Calculated properties

RPA on RPBE's orbitals, for r²SCAN's lowest face gives La(CN2)F [Cmcm] a surface energy by the RPA of 0.86 J/m².